Crystal, Symmetry, System, Method, Remark, Result
Li2NiO2, P-3m1, -, PBEsol+U+SOC, -, highest spin moment of any atom 1.760 Bohr magnetons; largest absolute orbital contribution to an atom's magnetic moment 0.184 Bohr magnetons
MnPtBr6, R-3, -, DFT-LDA, -, highest spin moment of any atom 4.122 Bohr magnetons
RuLiBr4, "I-4, tetragonal", -, SCAN+rVV10, "doubtful: a missing or small moment may come from starting with too little spin, or none", highest spin moment of any atom 0.782 Bohr magnetons
Bi2CoO6, "P-31m, trigonal", "+2.4% strain along [0001], no Poisson relaxation", HSE, -, highest spin moment of any atom 2.768 Bohr magnetons